a-SiO2 (4.1 Si-CH3/nm²), reaction Ru(tmm)(CO)3 → Ru(tmm)(CO)2* + CO (Ru(tmm)(CO)3 = tricarbonyl(trimethylenemethane)ruthenium), surface cell area 1.45 nm², p = 10 Pa by transition-state theory on optB88-vdW//r²SCAN+rVV10 (remark: not checked against measurements; may include the release of crowding strain; one patch of a glass that a learned potential made; the slab may have a lower form) -> Arrhenius desorption energy E_des of the gaseous product, T = 250 °C 0.22 eV, log10 of the rate coefficient for desorption of the gaseous product in s⁻¹ at 250 °C 11.5